(0001)-oriented β-Si3N4 with 6.0 NH2 and 6.0 NH surface species per nm², band of the antisymmetric N-H stretch of weakly hydrogen-bonded NH2 bonded to Si (one mode per cell) at the reacting site after the step N-H* + N-HfCl3* → (N)2HfCl2* + HCl (earlier: HfCl4 binds at N-H and loses Cl as HCl), 1.5 nm² cell by GGA-PBEsol (remark: not checked against measurements; another conformer than in r2SCAN+rVV10; the product may have lower forms; rough, from few k-points) -> IR band intensity per simulation cell (sum over both field directions parallel to the surface) 62 km/mol
SiO2(101) (α-cristobalite, 4.9 single silanols/nm²), band of the antisymmetric Si-O stretch of O bonded to two Si (one mode per cell) at the reacting site before the step O-SiMe3* + GaMe3 → O-GaMe2* + SiMe4 (earlier: SiMe3(NMe2) binds at O-H and loses NMe2 as HNMe2), 1.6 nm² cell by GGA-PBEsol (remark: not checked against measurements; rough, from few k-points) -> IR band intensity per simulation cell (sum over both field directions parallel to the surface) 10 km/mol